We ran HSE06+D3(BJ) on ZrSe₅ (space group No. 63) ([001] axis strained uniaxially by -2.4%) and found that its volume is 24.2 Å³ per atom.